DFT results

Q: What does r²SCAN give for Y2Pd3AgAl4 (P-4m2)?
A: The real permittivity ε′ at 633 nm is -10 and the imaginary part of the relative permittivity at 633 nm is 8.3.

Task: estimate the r²SCAN result for trigonal Zr3Co8In (P3m1).
Answer: first-neighbor distance r(Co–Co) 2.41 Å, shortest Zr–Co distance 2.81 Å and shortest Co–In distance 2.86 Å

Task: estimate the r²SCAN result for tetragonal Cu2Au4Al (I4/mmm).
Answer: average Bader volume of Cu 11.5 Å^3, average Bader volume of Au 21.4 Å^3 and average Bader volume of Al 6.1 Å^3

Task: estimate the r²SCAN result for MoRh6Pt (P4/mmm).
Answer: shortest Mo–Rh distance 2.67 Å, first-neighbor distance r(Rh–Rh) 2.67 Å and shortest Rh–Pt distance 2.71 Å